Calculated properties

| Crystal | Symmetry | System | lab value | Method | Remark | Result |
|---|---|---|---|---|---|---|
| barium lanthanum zinc silicide BaLaZn2Si2 | P-3m1 | - | - | DFT-PBEsol | - | second-order elastic constant C33 96.80 GPa; second-order elastic constant C44 38.65 GPa; polycrystalline Poisson's ratio ν (Hill average) 0.222; aggregate compressional wave velocity V_P 4.750 km/s; polycrystalline shear wave velocity 2.841 km/s; Θ_D (elastic) 325.8 K |
| Ga4Al2AsP5 | Cm | - | - | DFT (r2SCAN) | doubtful | m_e* 0.33 m0 |
| ruthenium rhodium gallium germanide RuRhGaGe | F-43m | at the lattice parameters of RuCoGaGe | - | DFT (r2SCAN) | - | ρ(300 K) 12.7 μΩ·cm |
| columbium (Nb) | Fddd | (010) biaxial strain, ε = +1.5% | - | GFN1-xTB (tight binding) | without LO-TO splitting | highest Γ-point phonon frequency 136 cm-1 |
| CoBa3N2O | P4/mmm | - | - | LAK | - | net spin moment 0.43 Bohr magnetons per atom |
| thallium strontium lead bromide Tl2SrPbBr6 | R3 | - | - | BEEF-vdW | - | Γ-point frequency of the computational cell's topmost phonon branch 136.9 cm-1; formation energy referenced to the R3c phases of TlPbBr3 and TlSrBr3 3.596 meV/atom |
| ordered Ti2BiSb2.5As0.5 | Amm2 | (010) biaxial strain, ε = +2.4% | - | hybrid DFT (HSE06) | - | calculated VBM–CBM gap 0.00 eV |
| CdNa2SiSe4 | I-4 | - | - | DFT-PBEsol | - | lowest zone-center optical phonon frequency (negative if imaginary) 38.04 cm-1; ε_∞ (isotropic average) 5.194; orientationally averaged refractive index in the long-wavelength limit 2.279; double refraction (n_e − n_o) 0.011 |
| ordered In0.25Al0.75Se | P63mc | at 4.5 GPa | - | CHGNet 0.3.0+D3(BJ) (machine-learned potential) | - | volume 22.1 Å3/atom |
| Y-Ru-Ir compound YRuIr | Imma | - | - | PET-OMAD-S (machine-learned potential) | - | volume 17.3 Å3/atom |
| tantalum vanadium silicide Ta2VSi6 | C222 | - | - | LAK | doubtful: it includes the strain energy of another functional's geometry | enthalpy of formation -0.35 eV/atom |
| ordered Mg1.5Zn0.5SnO4 | R-3m | - | - | DD-RSH-CAM+SOC | - | calculated VBM–CBM gap 4.85 eV |
| AlGaNAs | Cc | - | - | mBJ | - | calculated minimum direct energy gap 2.070 eV |
| copper nickel silicide CuNiSi4 | R-3m | - | - | HISS | without LO-TO splitting | highest Γ-point phonon frequency 367 cm-1 |
| CSi4 | R-3m | - | - | DFT (LDA) | - | density of electronic states g(E) within roughly 0.2 eV on either side of the Fermi level 0.135 states/eV per atom |
| lead lanthanum tantalum oxide Pb2LaTaO6 | R-3 | - | - | hybrid DFT (HSE06) | - | calculated minimum direct energy gap 3.940 eV |
| Na2BeI3Br | Cm | - | - | mTASK | - | hole effective mass (harmonic mean over directions) 1.370 m0 |
| Rh4As4Te3S | Cm | - | - | hybrid DFT (HSE06) | - | density of electronic states g(E) within roughly 0.4 eV on either side of the Fermi level 0.044 states/eV per atom |
| scandium dioxide (ScO2) | C2/m | uniaxially strained by -1.5% along [100] | - | MGGAC | - | calculated VBM–CBM gap 4.18 eV |
| tin(IV) oxide (SnO2) | I-4 | - | SnO2 (cassiterite, P42/mnm): size of the birefringence 0.096 (at 589 nm, mean value, natural mineral); SnO2 (rutile, P42/mnm): electronic permittivity 3.92 (low temperature); SnO2 (tetragonal, P42/mnm): refractive index 1.997 (293 K) | DFT-PBEsol | - | lowest zone-center optical phonon frequency (negative if imaginary) 32.09 cm-1; ε_∞ (isotropic average) 2.942; orientationally averaged refractive index in the long-wavelength limit 1.715; double refraction (n_e − n_o) 0.033 |
| calcium aluminum carbide CaAl2C2 | P-3m1 | (0001) biaxial strain, ε_∥ = -3.6%, ε_⊥ = 0 | - | hybrid DFT (HSE06) | - | calculated minimum direct energy gap 2.840 eV |
| chromium sesquiselenide (Cr2Se3) | R-3c | - | - | hybrid DFT (HSE06) | - | calculated VBM–CBM gap 0.46 eV |
| Ir2CoNi | C2/m | - | - | PBEsol+SOC | - | calculated VBM–CBM gap 0.00 eV |
| ordered In0.2Ga0.4Al0.4Sb | I-4m2 | - | - | DFT (LDA) | - | volume 29.5 Å3/atom |
| Mg-Zr-Ru compound MgZrRu4 | F-43m | - | - | DFT (LDA) | without LO-TO splitting | highest Γ-point phonon frequency 328 cm-1 |
| WTaSe2Te2 | P3m1 | (0001) biaxial strain, ε = -0.5% | - | r²SCAN+rVV10 | without LO-TO splitting | highest Γ-point phonon frequency 275 cm-1 |
| Al3P2Sb | I-4m2 | -1% biaxial strain in the (001) plane | - | DFT (LDA) | - | volume 22.4 Å3/atom |
| scandium platinum bismuth antimonide Sc2Pt2BiSb | P-4m2 | - | - | DFT (LDA) | - | volume 21.0 Å3/atom |
| GaAl2PAs2 | P3m1 | at 4 GPa | - | DFT (r2SCAN) | - | lattice parameter a 3.905 Å; lattice parameter c 9.554 Å; D_calc 4.008 g cm⁻³; average nearest-neighbour interatomic distance 2.376 Å; shortest Ga–neighbor distance in the first coordination shell 2.403 Å; longest Ga–neighbour distance in the first coordination sphere 2.413 Å |
| InKRb2I2Br2 | P2/m | - | - | DFT (LDA) | doubtful | hole effective mass (harmonic mean over directions) 1.322 m0 |
| Mo-Co compound MoCo2 | Immm | (001) biaxial strain, ε_∥ = +3%, ε_⊥ = 0 | - | PET-OMat-S (machine-learned potential) | without LO-TO splitting | highest Γ-point phonon frequency 203 cm-1 |
| ordered ScMg0.25Zn0.75Sn | Imm2 | - | - | DFT (r2SCAN) | - | density of electronic states g(E) within roughly 0.4 eV on either side of the Fermi level 0.416 states/eV per atom |